PBEsol gives hexagonal yttrium platinum gallium silicide Y3PtGa3Si2 [P-62m, #189] a lowest optical phonon at the zone centre (negative if imaginary) of 96.31 cm⁻¹, a resistivity from phonons at 300 K (in the basal plane) of 48.66 μΩ cm, a resistivity from phonons at 300 K (along c) of 62.98 μΩ cm, an electron-phonon coupling constant λ of 0.581 and an electrons' mean free path at 300 K of 4.854 nm.
WC gives tetragonal Zr2N2O [I4/mmm, #139] a lowest optical phonon at the zone centre (negative if imaginary) of 157.1 cm⁻¹.
PBEsol gives cubic rubidium lithium lutetium fluoride Rb2LiLuF6 [Fm-3m, #225] a lowest optical phonon at the zone centre (negative if imaginary) of 75.20 cm⁻¹, a mean electronic relative permittivity of 2.292, a long-wavelength refractive index (mean over directions) of 1.514 and a birefringence (extraordinary less ordinary index) of 0.000.
PBEsol gives cubic niobium rhodium tin antimonide Nb4Rh4Sn3Sb [P-43m, #215] (biaxial ε∥ = -1%, (111) plane) a lowest optical phonon at the zone centre (negative if imaginary) of 77.04 cm⁻¹.